Formula & Symmetry & Case & Theory & Remark & E$_{surf}$ [J m-2] \\
\hline
ZnAu$_4$LaMg$_2$(11$\bar{2}$0) surface & #166 & d$_{slab}$ = 4.5 Å & HSE06 & doubtful: it includes the strain energy of another functional's geometry & 0.87 \\
Zn$_3$CdSe$_3$Te(11$\bar{2}$0) surface & #156 & d$_{slab}$ = 8.2 Å & r2SCAN & - & 0.20 \\
full-Heusler Fe$_2$TiSi(110) surface & - & d$_{slab}$ = 9.9 Å & r2SCAN & - & 3.03 \\
Cd4S3Se & Pmn21 & (010) surface, 14.4 Å film & PBEsol & - & 0.36 \\
BaZn2AlSn & I4mm & (100) surface, 9.2 Å film & rMS-RPBEl & doubtful: it includes the strain energy of another functional's geometry & 0.68 \\
double perovskite WCaBa$_2$O$_6$(110) surface & #225 & d$_{slab}$ = 11.8 Å & HISS+SOC & doubtful: it includes the strain energy of another functional's geometry & 1.04 \\
GaFeV$_2$(110) surface & #40 & d$_{slab}$ = 5.6 Å & PBEsol & doubtful & 2.65 \\
RuBa$_2$O$_2$Se$_2$(010) surface & #12 & d$_{slab}$ = 6.0 Å & SevenNet-0 (machine-learned potential) & - & 0.42 \\
Sn$_2$InAu$_4$(010) surface & #55 & d$_{slab}$ = 15.6 Å & PBEsol & - & 0.70 \\
zircon-type CrTmO$_4$(110) surface & - & d$_{slab}$ = 5.0 Å & PBEsol & - & 0.63 \\
CuNiBa$_6$(11$\bar{2}$0) surface & #163 & d$_{slab}$ = 7.6 Å & r2SCAN & - & 0.43 \\
ThS$_2$(111) surface & #225 & d$_{slab}$ = 11.4 Å & r2SCAN & - & 0.52 \\
Zn$_6$CaSr$_5$(010) surface & #65 & d$_{slab}$ = 8.0 Å & OFR2 & doubtful: it includes the strain energy of another functional's geometry & 0.62 \\
BiMgBaF(100) surface & #129 & d$_{slab}$ = 13.9 Å & HSE06 & - & 0.57 \\
SnVO$_4$(110) surface & #109 & d$_{slab}$ = 4.6 Å & PBEsol & - & 0.74 \\
Al$_2$Ga$_4$Ag$_2$Mg$_3$(10$\bar{1}$0) surface & #164 & d$_{slab}$ = 7.6 Å & MACE-MPA-0 (machine-learned potential) & - & 0.84 \\